Simulation summary

Formula & Space group & System & Method & Remark & Result & expt. \\
\hline
Bi2Se3 & - & sheet & r2SCAN+rVV10 & - & E_vac − E_CBM 4.99 eV & - \\
ordered LiTa0.5Nb0.5O3 & R3 & - & DFT-PBEsol & - & modulus of rigidity (Hill average) 76.83 GPa; Young's modulus (Voigt–Reuss–Hill average) 190.2 GPa; C11 213.8 GPa; C12 56.65 GPa; C13 75.57 GPa; C33 252.4 GPa & - \\
AlB3P2As2 & R3m & Se dopant on an As site (SeAs) (3-fold site), 1 in 8 & DFT-PBEsol & doubtful: it includes the strain energy of another functional's geometry & energy of substitution 1.16 eV & - \\
AgPd2AuSn2 & P-3m1 & (10-10) surface, 16.1 Å film & DFT-PBEsol & - & ⟨d_NN⟩ 2.715 Å; height difference between the highest and lowest nuclei in the film 15.61 Å; minimum atomic pair distance r_min 2.579 Å & - \\
Ti3IrSi4 & Pmc21 & neutral Si monovacancy (VSi) (site 1 of 4), 32-atom cell, from the pure elements & SevenNet-l3i5 (machine-learned potential) & - & formation energy 1.46 eV & - \\
rock salt indium nitride & - & - & DFT-r2SCAN & - & formation energy per atom 0.07 eV/atom & InN (wurtzite, P63mc): formation enthalpy = -21 kJ/mol (298 K) \\
SiGe4C & Cm & - & PET-OMat-S (machine-learned potential) & - & cell volume per atom 19.5 Å³ per atom & - \\
defect chalcopyrite CdGa2Te4 & I-4 & neutral Cd vacancy, 35-atom cell, from the pure elements & SevenNet-0 (machine-learned potential) & - & formation energy 1.46 eV & - \\